Computed values

[RPBE] Nb3HfN4 (Pm-3m, No. 221) (remark: doubtful: the cell and its end members may not have kept one structure): enthalpy of mixing ΔH_mix from the Fm-3m end members HfN and NbN = -6.239 meV atom⁻¹